DFT results

formula & case & theory & remark & result \\
\hline
amorphous In-Ga-Zn oxide (In:Ga:Zn = 2:1:1) & O atom (bonded to 2 In and 2 Ga; to 3 In and 1 Ga without the defect; 3.23 Å from the defect) at interstitial H (charge -1; as a hydroxyl; nearest metals Ga at 2.4 Å, Zn at 2.6 Å, Ga at 2.6 Å, Ga at 2.6 Å and In at 2.9 Å) & DFT-r2SCAN & such values missed their lab check; a learned potential made the glass; the structure isn't a minimum in HSE06; metals trap two of the electrons, and in HSE06 such forms are almost never as stable as charge +1; includes a lasting rearrangement of the glass & ¹⁷O quadrupole coupling C_Q (eQV_zz/h) -2.99 MHz; EFG tensor asymmetry 0.23 \\
a regular Al-O bond near the interface of amorphous Al2O3 on amorphous InGaZn4O7 & 0.9 Å into the amorphous Al2O3 from interface 1, total charge 0, reaction: Al-O + H2 → Al-H + H-O & DFT-HSE06 & one path at one site in one model; the reactants have a lower arrangement; not checked against measurements & IS energy referenced to the separated reactants, neutral site and gas-phase H$_{2}$ 1.14 eV \\
gas-phase dissociative electron attachment e⁻ + GeMe(NH2)2 → GeMe(NH2) + NH2⁻ & - & r2SCAN-D4//ωB97X-D3(BJ) & not checked against measurements & thermodynamic energy threshold E$_{thr}$ at 0 K 1.39 eV \\
Si$_{40}$O$_{40}$N$_{18}$C$_{10}$H$_{14}$ model of amorphous SiOCN with 11 at.% hydrogen & reaction Si-C + NH3 → Si-NH2 + H-C of one molecule with one Si-C bond, for the bond with the lowest-lying transition state identified & PBE0-D3(BJ) on r2SCAN+rVV10 geometries & barely checked against measurements; the glass is a bond-switching model; probably about 0.2 eV too low, to judge by coupled cluster on molecules; includes the molecule's move from another atom, where it may react more easily & activation energy relative to the molecule's lowest-energy state next to the bond 0.55 eV \\
reaction cyclo[CCCCHCH]* → CCHCHCC* on Sc/Si-terminated ScSi(010) (axes c < a < b) & - & harmonic transition-state theory on RPBE//rev-vdW-DF2 & - & log10 k$_{fwd}$ (s⁻¹) at 200 °C 1.5; log10 k$_{fwd}$ (s⁻¹) at 300 °C 3.6; log10 k$_{fwd}$ (s⁻¹) at 400 °C 5.0; lg(k$_{rev}$/s⁻¹) at 300 °C 10.6 \\
gaseous NtBu & name: tert-butylnitrene & B2GP-PLYP-D3(BJ)//ωB97X-D3(BJ) & - & adiabatic electron affinity (EA_a) 0.24 eV \\
the reaction CH2OH* → CHOH* + H* on Si-terminated Mo5Si3(110) & - & r2SCAN+rVV10//rev-vdW-DF2 & not checked against measurements & reaction energy with each species adsorbed separately -0.01 eV \\
(101) face of alpha-cristobalite SiO$_{2}$ carrying 4.9 hydroxyls per square nanometre as single silanols & C atom (in C4H10Ga; bonded to 2 H, C and Ga; one of 2 alike) of the adsorbed product of the step O-H* + GaEt3 → O-GaEt2* + C2H6, areal coverage of 0.61 per square nanometer & r2SCAN ΔSCF on r2SCAN+rVV10 geometries & its lab check passed, but had no case like this; the product may have lower forms & BE(C 1s) relative to E$_{vac}$ of the surface prior to adsorption (single-line experimental calibration) 289.12 eV \\
amorphous In-Zn oxide (In:Zn = 1:1) & O atom (bonded to 3 In and 1 Zn at 1.98 to 2.33 Å), defect-free, quenched sample 2 & HSE06 on r2SCAN geometries & such values missed their lab check; a learned potential made the glass & ¹⁷O quadrupole coupling C_Q (eQV_zz/h) -2.74 MHz \\
hydroxylated α-Al$_{2}$O$_{3}$(0001) surface with 15.3 bridging OH groups per nm² & Hf atom (in Br3Hf; bonded to 3 Br, and to 3 O of the surface) of the adsorbed product of the step O-H* + HfBr4 → O-HfBr3* + HBr, areal coverage of 0.73 per square nanometer & r2SCAN ΔSCF on r2SCAN+rVV10 geometries & not checked against measurements; the product may have lower forms; less sure for a transition metal in a compound & Hf 4f7/2 chemical shift referenced to the hafnium atom bonded to 4 Br in the free HfBr$_{4}$ molecule -2.85 eV; initial-state part of BE(Hf 4f7/2) − BE(4f7/2 of Hf bonded to 4 Br in HfBr$_{4}$ gas) -2.15 eV; final-state relaxation contribution to the Hf 4f7/2 chemical shift from hafnium bonded to 4 bromine atoms in the free HfBr$_{4}$ molecule -0.70 eV \\
clean (100)-oriented TiN surface & N atom (in C3H8N; bonded to 2 C, and to Ti of the surface) of the adsorbed product of the step Hf(NEtMe)4 → Hf(NEtMe)3* + NEtMe*, areal coverage of 0.86 per square nanometer & r2SCAN ΔSCF on r2SCAN+rVV10 geometries & not checked against measurements; the product may have lower forms; the hole is probably overscreened in this small cell & core-level N 1s binding-energy shift (relative to N bonded to 2 C and Hf in gaseous Hf(NEtMe)4, after adding the adsorbate-free surface's work function) -2.08 eV; final-state (screening) part of the N 1s shift (relative to N bonded to 2 C and Hf in gaseous Hf(NEtMe)4, after adding the adsorbate-free surface's work function) -1.98 eV \\
MgF$_{2}$(110) slab & ligand transfer F* + BCl3 → Cl* + BFCl2, which hands Cl to a top Mg atom (originally bonded to 5 F), cell area 1.58 nm² & RPBE//r2SCAN+rVV10 & not checked against measurements; the ligand ends on another atom & overall reaction energy, separated reactants to separated products -0.01 eV \\
oxygen vacancy complexed with NH in the vicinity of the SiO$_{2}$/InGaZnO$_{4}$ interface (both amorphous, model 2) & 0.5 angstroms inside the InGaZnO$_{4}$ (amorphous) from interface 2 & HISS & one site in one model; shallow levels aren't counted; the passivant doesn't stay bonded at the defect & lowest-formation-energy charge state with the Fermi level at the valence band edge of amorphous InGaZnO$_{4}$ 2 e; thermodynamically stable charge state for E$_{F}$ at the a-InGaZnO$_{4}$ CBM 0.00 e \\
gaseous Re(NH2) & name: amidorhenium & B2GP-PLYP-D3(BJ)//ωB97X-D3(BJ) & not checked against measurements; a structure keeps a stray imaginary mode & adiabatic electron affinity (EA_a) 0.63 eV \\
In-Ga-O in the amorphous phase (In:Ga at. ratio 3:1) & Ga atom (neighbours O at 1.87, 1.91, 1.95, 1.95 and 2.04 Å; nearest metal In at 2.99 Å; 2.52 Å from the defect) at interstitial H (charge +1; as a hydroxyl; nearest metals Ga at 2.4 Å, In at 2.5 Å, Ga at 2.5 Å, In at 2.6 Å and In at 3.3 Å) & r2SCAN ΔSCF & not checked against measurements; a learned potential made the glass; without the cell's charged background, about 0.2 eV higher per unit of positive charge & core-electron binding energy shift ΔCEBE of Ga 2p from the Ga mean in the defect-free film -0.01 eV \\
intrinsic stacking fault (ISF) on (111) in random fcc Ag$_{0.833}$Al$_{0.167}$ & segregation not included & DFT-r2SCAN & this method missed its lab check & planar fault energy 3.2 mJ/m² \\